* bare (-111) surface of monoclinic HfO<sub>2</sub>, surface O atom (bonded to 3 Hf, and to Si of the adsorbate; 0.5 Å below the adsorbate-free surface's top heavy atom) beside intact adsorbed SiH2(NHtBu)2, coverage 0.76 per nm²: r2SCAN ΔSCF on r2SCAN+rVV10 geometries (remark: its lab check passed, but had no case like this; at best metastable, as a reacted form is lower) O 1s binding energy (referenced to the vacuum level of the adsorbate-free surface, calibrated to one measured line) 536.26 eV, binding energy offset of the oxygen 1s photoemission peak from the substrate's own peak 0.77 eV, O 1s XPS shift due to initial-state effects, measured from the substrate's own peak 0.43 eV, final-state (screening) contribution to the O 1s binding energy shift from the substrate line 0.34 eV
* hydroxylated (-111) face of monoclinic-phase ZrO<sub>2</sub> bearing 4.5 bridging OH groups per square nanometer, surface O atom (bonded to H and Zr; accepting an H bond from O; 0.4 Å above the adsorbate-free surface's top heavy atom) beside intact adsorbed EtCOOH, coverage 0.75 per nm²: r2SCAN ΔSCF on r2SCAN+rVV10 geometries (remark: its lab check passed, but had no case like this; at best metastable, as a reacted form is lower; a bond of the surface opens) O 1s binding energy (referenced to the vacuum level of the adsorbate-free surface, calibrated to one measured line) 536.43 eV, binding energy offset of the oxygen 1s photoemission peak from the substrate's own peak 1.77 eV, O 1s XPS shift due to initial-state effects, measured from the substrate's own peak 0.48 eV, final-state (screening) contribution to the O 1s binding energy shift from the substrate line 1.29 eV
* hydroxylated α-Al2O3(0001), with 15.3 bridging OH per nm², O atom (in C5CrO5; bonded to C; 5.4 Å above the adsorbate-free surface's top heavy atom) of the adsorbed product of the step Cr(CO)6 → Cr(CO)5* + CO, coverage 0.73 per nm²: PBEsol ΔSCF on r2SCAN+rVV10 geometries (remark: its lab check passed, but had no case like this; the product may have lower forms) O 1s binding energy (referenced to the vacuum level of the adsorbate-free surface, calibrated to one measured line) 537.35 eV, binding energy offset of the oxygen 1s photoemission peak from the substrate's own peak 3.01 eV
* bare W(110), O atom (in OH; bonded to H, and to 3 W of the surface) of the adsorbed product of the step H2O → OH* + H* (H2O dissociates at a bond to H), coverage 0.88 per nm²: r2SCAN ΔSCF on r2SCAN+rVV10 geometries (remark: its lab check passed, but had no case like this; the product may have lower forms) O 1s binding energy (referenced to the Fermi level, calibrated to one measured line) 532.68 eV
* Si(100)-(2×1) with one OH and one H coadsorbed on each dimer in a non-alternating arrangement along the row, surface O atom (bonded to H and Si, and to Hf of the adsorbate; donating an H bond to N; 0.1 Å above the adsorbate-free surface's top heavy atom) beside intact adsorbed Hf(NEtMe)4, coverage 0.42 per nm²: HSE06 ΔSCF on r2SCAN+rVV10 geometries (remark: its lab check passed, but had no case like this; the surface is metastable, as it has a lower form; at best metastable, as a reacted form is lower) O 1s binding energy (referenced to the vacuum level of the adsorbate-free surface, calibrated to one measured line) 535.95 eV
* bare β-Si3N4(0001), O atom (bonded to C, and to Si of the surface; one of 2 alike) of intact adsorbed CO2, coverage 0.67 per nm²: HSE06 ΔSCF on r2SCAN+rVV10 geometries (remark: its lab check passed, but had no case like this; the surface is metastable, as it has a lower form) O 1s binding energy (referenced to the vacuum level of the adsorbate-free surface, calibrated to one measured line) 539.07 eV
* AlN(0001) with 75% NH<sub>2</sub> and 25% NH<sub>3</sub> on the top-layer Al sites, O atom (in CO2; bonded to C; accepting an H bond from N) of reacted CO2 (turned into CH2NO2 (with NH2 from the slab, on Al)), coverage 1.00 per nm²: PBEsol ΔSCF on r2SCAN+rVV10 geometries (remark: its lab check passed, but had no case like this; the slab has an unscreened polarization field; the slab's own field lowers the top's lines by roughly 0.55 eV against the substrate's; other products may be lower) O 1s binding energy (referenced to the vacuum level of the adsorbate-free surface, calibrated to one measured line) 535.51 eV
* amorphous InGaZnO<sub>4</sub> bearing 6.9 OH groups per square nanometer, surface O atom (bonded to H and In, and to In of the adsorbate; 0.4 Å above the adsorbate-free surface's top heavy atom) beside intact adsorbed (3-dimethylaminopropyl)dimethylindium, coverage 0.86 per nm²: PBEsol ΔSCF on r2SCAN+rVV10 geometries (remark: its lab check passed, but had no case like this; one small patch, and a learned potential made the glass; the surface is metastable, as it has a lower form; partly dissociated, with a bond stretched by over 18%; a bond of the surface opens) O 1s binding energy (referenced to the vacuum level of the adsorbate-free surface, calibrated to one measured line) 536.13 eV, binding energy offset of the oxygen 1s photoemission peak from the substrate's own peak 1.48 eV
* clean rutile-TiO<sub>2</sub>(110) slab, surface O atom (bonded to H and 2 Ti; level with the adsorbate-free surface's top heavy atom) beside reacted hexafluoroacetylacetone (enol) (split into C5HF6O2 (on Ti) and H (on O)), coverage 0.87 per nm²: r2SCAN ΔSCF on r2SCAN+rVV10 geometries (remark: its lab check passed, but had no case like this; other products may be lower) O 1s binding energy (referenced to the vacuum level of the adsorbate-free surface, calibrated to one measured line) 537.29 eV, binding energy offset of the oxygen 1s photoemission peak from the substrate's own peak 1.23 eV, O 1s XPS shift due to initial-state effects, measured from the substrate's own peak -0.01 eV, final-state (screening) contribution to the O 1s binding energy shift from the substrate line 1.24 eV
* α-cristobalite SiO<sub>2</sub>(101) (Si-H density 4.9 nm⁻²), O atom (bonded to O and Si of the surface) of adsorbed atomic O, coverage 0.61 per nm²: HSE06 ΔSCF on r2SCAN+rVV10 geometries (remark: its lab check passed, but had no case like this; at best metastable, as a reacted form is lower; a bond of the surface opens; less sure, as electrons probably drifted into a level that the hole pulls down) O 1s binding energy (referenced to the vacuum level of the adsorbate-free surface, calibrated to one measured line) 538.84 eV, binding energy offset of the oxygen 1s photoemission peak from the substrate's own peak 1.21 eV
* bare Cu<sub>2</sub>O (111) substrate, surface O atom (bonded to 3 Cu, and to Si of the adsorbate; 0.1 Å above the adsorbate-free surface's top heavy atom) beside reacted SiH2I2 (split into H2ISi (on Cu and O) and I (on Cu)), coverage 0.81 per nm²: r2SCAN ΔSCF on r2SCAN+rVV10 geometries (remark: its lab check passed, but had no case like this; another termination may be more stable; the surface is metastable, as it has a lower form; includes a rearrangement of the slab; other products may be lower) O 1s binding energy (referenced to the vacuum level of the adsorbate-free surface, calibrated to one measured line) 537.12 eV, binding energy offset of the oxygen 1s photoemission peak from the substrate's own peak 1.39 eV, O 1s XPS shift due to initial-state effects, measured from the substrate's own peak 0.67 eV, final-state (screening) contribution to the O 1s binding energy shift from the substrate line 0.72 eV
* hydroxylated hexagonal La<sub>2</sub>O<sub>3</sub>(0001) surface at a coverage of 10.0 OH nm⁻², surface O atom (bonded to H and 2 La, and to Hf of the adsorbate; 0.1 Å below the adsorbate-free surface's top heavy atom) beside the adsorbed product of the step O-Hf(C5H5)(NMe2)2* + H2O → O-Hf(C5H5)(NMe2)(OH)* + HNMe2 (earlier: HfCp(NMe2)3 binds at O-H and loses NMe2 as HNMe2), coverage 0.83 per nm²: HSE06 ΔSCF on r2SCAN+rVV10 geometries (remark: its lab check passed, but had no case like this; one of several forms of this termination; the surface is metastable, as it has a lower form; the product may have lower forms; a little less sure, as it converged slowly) O 1s binding energy (referenced to the vacuum level of the adsorbate-free surface, calibrated to one measured line) 534.85 eV